First-principles data

Formula & Space group & System & observed & Theory & Result \\
\hline
ordered Sn0.2Si0.8C & No. 82 & - & - & MACE-MPA-0 (machine-learned potential) & min. optical phonon freq. at Γ (imag. as negative) 203.1 1/cm \\
Ag3Zn2 & R-3m & - & - & PET-MAD-S 1.6 (machine-learned potential) & min. optical phonon freq. at Γ (imag. as negative) 40.72 1/cm \\
Rb3CoF6 & No. 139 & - & - & PET-OMat-S (machine-learned potential) & min. optical phonon freq. at Γ (imag. as negative) -109.1 1/cm \\
BaF2 & Fm-3m & on the lattice of SrF2 & unstrained BaF2 (fluorite, Fm-3m): electronic permittivity = 2.15 (298 K); unstrained BaF2 (phase not stated): refractive index = 1.4741 (cubic) & PBEsol & min. optical phonon freq. at Γ (imag. as negative) 299.0 1/cm; one-third of the trace of the high-frequency dielectric tensor 2.617; long-wavelength index of refraction (isotropic average) 1.618; optical anisotropy Δn (ne − no) 0.000 \\
Y3ScIn4Ga4N12 & No. 156 & - & - & PET-MAD-S 1.6 (machine-learned potential) & min. optical phonon freq. at Γ (imag. as negative) 68.68 1/cm \\
β1-PdZn & - & +1.6% uniaxial strain along [001] & - & rVV10 & min. optical phonon freq. at Γ (imag. as negative) 155.5 1/cm \\
ScBa2TaO6 & P4/mmm & - & - & SevenNet-0 (machine-learned potential) & min. optical phonon freq. at Γ (imag. as negative) 27.87 1/cm \\
ScTeCl & - & freestanding sheet & - & PBE & min. optical phonon freq. at Γ (imag. as negative) 118.0 1/cm \\
Na4NCl & P-6m2 & - & - & PBE & min. optical phonon freq. at Γ (imag. as negative) -132.4 1/cm \\
SnC3O8 & No. 5 & - & - & MACE-MPA-0 (machine-learned potential) & min. optical phonon freq. at Γ (imag. as negative) 116.9 1/cm \\
cubic ReO3 & - & - & - & PET-OMAD-S (machine-learned potential) & min. optical phonon freq. at Γ (imag. as negative) 359.0 1/cm \\
In3Te4 & No. 227 & - & - & r2SCAN & min. optical phonon freq. at Γ (imag. as negative) 24.41 1/cm \\
RuNbO4 & No. 65 & - & - & PET-OMat-S (machine-learned potential) & min. optical phonon freq. at Γ (imag. as negative) -94.00 1/cm \\
Cs3ClBr2 & No. 187 & - & - & LDA & min. optical phonon freq. at Γ (imag. as negative) 38.77 1/cm \\
α-LiBi & - & - & - & LDA & min. optical phonon freq. at Γ (imag. as negative) 186.3 1/cm \\
CdHg3STe3 & Pmm2 & +2.25% uniaxial strain along [100] & - & PET-OMAD-S (machine-learned potential) & min. optical phonon freq. at Γ (imag. as negative) 17.62 1/cm \\
wurtzite AlN & No. 186 & +1.5% biaxial strain in the (0001) plane, other dimensions held & unstrained AlN (P63mc): electronic permittivity = 4.6 & PBEsol & min. optical phonon freq. at Γ (imag. as negative) 238.1 1/cm; one-third of the trace of the high-frequency dielectric tensor 4.641 \\
Li6NAs & No. 187 & - & - & PET-OMat-S (machine-learned potential) & min. optical phonon freq. at Γ (imag. as negative) -119.1 1/cm \\
AlBN2 & No. 156 & - & - & PBE & min. optical phonon freq. at Γ (imag. as negative) 304.1 1/cm; one-third of the trace of the high-frequency dielectric tensor 4.912 \\
C15 LaAl2 & - & - & - & r2SCAN & min. optical phonon freq. at Γ (imag. as negative) 106.8 1/cm \\
ordered In0.5Ga0.5As0.25Sb0.75 & No. 160 & - & - & PET-OMAD-S (machine-learned potential) & min. optical phonon freq. at Γ (imag. as negative) 28.69 1/cm \\
CdHgTe2 & P3m1 & -3% uniaxial strain along [11-20] & - & PET-OMAD-S (machine-learned potential) & min. optical phonon freq. at Γ (imag. as negative) 20.27 1/cm \\
RbSnBr3 & No. 221 & -1% biaxial strain in the (111) plane & - & PBE & min. optical phonon freq. at Γ (imag. as negative) -30.39 1/cm \\
arsenolite (As2O3) & Fd-3m & - & - & rev-vdW-DF2 & min. optical phonon freq. at Γ (imag. as negative) 80.83 1/cm \\
TaMoN2 & P3m1 & - & - & SevenNet-l3i5 (machine-learned potential) & min. optical phonon freq. at Γ (imag. as negative) 70.53 1/cm \\
V2CN & P4/mmm & -1.6% biaxial strain in the (110) plane & - & PET-OMat-S (machine-learned potential) & min. optical phonon freq. at Γ (imag. as negative) 57.45 1/cm \\
SnHfO3 & No. 221 & at 12 GPa & - & PBEsol & min. optical phonon freq. at Γ (imag. as negative) -189.2 1/cm; one-third of the trace of the high-frequency dielectric tensor 7.595; long-wavelength index of refraction (isotropic average) 2.756; optical anisotropy Δn (ne − no) 0.000 \\
PdCd3 & No. 221 & -3% uniaxial strain along [001] & - & vdW-DF2 & min. optical phonon freq. at Γ (imag. as negative) 57.52 1/cm \\
MgB2H8 & - & freestanding sheet & - & PBEsol & min. optical phonon freq. at Γ (imag. as negative) -375.5 1/cm \\
RuNiAl2 & No. 123 & - & - & PET-OMat-S (machine-learned potential) & min. optical phonon freq. at Γ (imag. as negative) 160.7 1/cm \\
HgGa2S4 & No. 111 & - & - & PET-OMAD-S+D3(BJ) (machine-learned potential) & min. optical phonon freq. at Γ (imag. as negative) 51.98 1/cm \\
Ru4Ge3C & No. 146 & +1.5% uniaxial strain along [0001], other dimensions held & - & PBE & min. optical phonon freq. at Γ (imag. as negative) 114.7 1/cm \\